With rev-vdW-DF2, we obtain for the band of the C-O stretch of CO bonded to Mo (the lower in wavenumber of 2 such; 4 modes per cell) at the reacting site after the step Mo(CO)6 → Mo(CO)5* + CO* on bare (111)-oriented Cu (in-plane cell area of 0.9 nm²) (remark: the product may have lower forms) a ⟨d⟩ of the stretching bonds of 1.159 Å. With DFT-PBEsol, we obtain for the band of the antisymmetric Ge-H stretch of GeH2 bonded to Ge and Si (one mode per cell) at the reacting site after the step Ge2H6(g) → Ge2H5* + H* (at the two atoms of one dimer (bare Si and bare Si)) on Si(001)-2×1 with all other surface sites capped by H (in-plane cell area of 2.4 nm²) (remark: the product may have lower forms) a ⟨d⟩ of the stretching bonds of 1.540 Å. Calculations on the band of the C-H stretch of CH3 bonded to Si (one mode per cell) at the reacting site after the step SiMe2(NMe2)2 → SiMe2(NMe2)* + NMe2* on adsorbate-free monoclinic HfO2(-111) (in-plane cell area of 1.3 nm²) with r2SCAN+rVV10 (remark: the product may have lower forms) yield a ⟨d⟩ of the stretching bonds of 1.095 Å and a longitudinal Cartesian force constant between the bonded atoms of 29.8 eV/Å². With r2SCAN+rVV10, we obtain for the band of the symmetric Si-C stretch of CH3 bonded to Si (one mode per cell) at the reacting site before the step SiMe3* → SiMe2* + Me* (earlier: SiMe3(NMe2) dissociates at its bond to NMe2) on bare (111)-oriented Al (in-plane cell area of 1.1 nm²) a ⟨d⟩ of the stretching bonds of 1.889 Å and a longitudinal Cartesian force constant between the bonded atoms of 13.1 eV/Å². With DFT-PBEsol, we obtain for the band of the C-H stretch of CH bonded to two C and W (the highest in wavenumber of 3 such; 2 modes per cell) at the reacting site after the step aniline → NHPh* + H* (aniline dissociates at a bond to H) on bare W(110) (1.1 nm² cell) (remark: the product may have lower forms) a ⟨d⟩ of the stretching bonds of 1.095 Å. With rev-vdW-DF2, we obtain for the band of the antisymmetric Si-O stretch of O bonded to two Si (the lower in wavenumber of 2 such; one mode per cell) at the reacting site after the step O-H* + O-SiMe2(NMe2)* → (O)2SiMe2* + HNMe2 (earlier: SiMe2(NMe2)2 binds at O-H and loses NMe2 as HNMe2) on amorphous SiO2 with 4.1 OH per nm² (1.5 nm² cell) (remark: one small patch, and a learned potential made the glass; the product may have lower forms) a ⟨d⟩ of the stretching bonds of 1.662 Å. With DFT-PBEsol, we obtain for the band of the symmetric C-H stretch of CH3 bonded to Ru (one mode per cell) at the reacting site after the step Pt(MeCp)Me3 → Pt(MeCp)Me2* + Me* on (2×2)-O/Ru(0001), 0.25 ML in hcp hollow sites (in-plane cell area of 1.0 nm²) (remark: the product may have lower forms) a ⟨d⟩ of the stretching bonds of 1.104 Å. Calculations on the band of the antisymmetric Si-N stretch of NH bonded to two Si (one mode per cell) at the reacting site before the step Ru(chd)(CO)3 → Ru(chd)(CO)2* + CO (chd = 1,3-cyclohexadiene) on β-Si3N4(0001) with surface densities of 6.0 nm⁻² for NH2 and 6.0 nm⁻² for NH (in-plane cell area of 1.5 nm²) with DFT-PBEsol yield a ⟨d⟩ of the stretching bonds of 1.718 Å. Calculations on the band of the In-O stretch of O bonded to In and Mo (mixed with the skeletal bend at Mo bonded to As, Cl and two O; skeletal bend at In bonded to three As and O; one mode per cell) at the reacting site after the step MoO2Cl2 → MoO2Cl* + Cl* on bare (110) facet of InAs (in-plane cell area of 1.6 nm²) with r2SCAN+rVV10 (remark: the product may have lower forms) yield a ⟨d⟩ of the stretching bonds of 2.439 Å, a longitudinal Cartesian force constant between the bonded atoms of 0.0 eV/Å² and a portion of the band attributable to the stated motion of 39 %. Calculations on the band of the antisymmetric Si-C stretch of CH3 bonded to Si (mixed with the rock of CH3 bonded to Si; one mode per cell) at the reacting site after the step O-H* + SiMe3(NMe2) → O-SiMe3* + HNMe2 on fully passivated Ge(100)-2×1 with one OH on each dimer atom along one side of the row and one H on each along the other (in-plane cell area of 1.3 nm²) with r2SCAN+rVV10 (remark: the product may have lower forms) yield a ⟨d⟩ of the stretching bonds of 1.862 Å, a longitudinal Cartesian force constant between the bonded atoms of 15.0 eV/Å² and a portion of the band attributable to the stated motion of 50 %. Calculations on the band of the symmetric C-H stretch of CH3 bonded to Si (3 modes per cell) at the reacting site after the step SiMe3Cl → SiMe3* + Cl* on bare (100) facet of TiN (in-plane cell area of 1.2 nm²) with r2SCAN+rVV10 (remark: the product may have lower forms) yield a ⟨d⟩ of the stretching bonds of 1.099 Å and a longitudinal Cartesian force constant between the bonded atoms of 28.8 eV/Å². With r2SCAN+rVV10, we obtain for the band of the C-H stretch of CH2 bonded to C and two Rh (mixed with the C-H stretch of CH3 bonded to C; the higher in wavenumber of 2 such; one mode per cell) at the reacting site before the step Et* + H* → C2H6 (earlier: C2H6 dissociates at a bond to H) on bare Rh(111) (1.0 nm² cell) a ⟨d⟩ of the stretching bonds of 1.098 Å, a longitudinal Cartesian force constant between the bonded atoms of 29.1 eV/Å² and a portion of the band attributable to the stated motion of 72 %. With r2SCAN+rVV10, we obtain for the band of the symmetric Mo-Si stretch of SiH bonded to four Mo (one mode per cell) at the reacting site after the step SiH3* → SiH2* + H* (earlier: SiH4 dissociates at its bond to H) on bare (110)-oriented Mo (in-plane cell area of 1.1 nm²) (remark: the product may have lower forms) a ⟨d⟩ of the stretching bonds of 2.599 Å and a longitudinal Cartesian force constant between the bonded atoms of 4.9 eV/Å². Calculations on the band of the O-H stretch of OH bonded to two Al (the higher in wavenumber of 2 such; one mode per cell) on amorphous Al2O3 surface with 7.2 OH groups per nm² (in-plane cell area of 1.1 nm²) with rev-vdW-DF2 (remark: one small patch, and a learned potential made the glass) yield a ⟨d⟩ of the stretching bonds of 0.968 Å. With DFT-PBEsol, we obtain for the band of the symmetric Hf-O stretch of O bonded to Hf and two Sn (mixed with the skeletal bend at Sn bonded to six O; one mode per cell) at the reacting site after the step HfCl4 → HfCl3* + Cl* on bare SnO2(110) in the rutile structure (in-plane cell area of 1.3 nm²) (remark: the product may have lower forms) a ⟨d⟩ of the stretching bonds of 2.034 Å. With r2SCAN+rVV10, we obtain for the band of the S-H stretch of hydrogen-bonded SH2 bonded to Zn (the lower in wavenumber of 2 such; one mode per cell) at the reacting site after the step S-H* + SiMe3(NMe2) → S-SiMe3* + HNMe2 on cubic (zinc-blende) ZnS(110) with H2S adsorbed two-thirds molecularly and one-third dissociatively as SH and H, at one molecule per surface Zn site (in-plane cell area of 1.2 nm²) (remark: the product may have lower forms) a ⟨d⟩ of the stretching bonds of 1.417 Å, a longitudinal Cartesian force constant between the bonded atoms of 12.8 eV/Å² and a H···S H-bond distance of 2.11 Å. With rev-vdW-DF2, we obtain for the band of the antisymmetric Mo-O stretch of O bonded to Mo (one mode per cell) at the reacting site before the step O-H* + O-MoO2Cl* → (O)2MoO2* + HCl (earlier: MoO2Cl2 binds at O-H and loses Cl as HCl) on amorphous InGaZnO4 surface with 6.9 OH groups per nm² (in-plane cell area of 1.2 nm²) (remark: one small patch, and a learned potential made the glass) a ⟨d⟩ of the stretching bonds of 1.720 Å.